DFT results

Compound & Theory & Magnetic moment per atom [Bohr magnetons per atom] \\
\hline
low-pressure Mg$_{3}$BN$_{3}$ & r²SCAN+rVV10 & 0.00 \\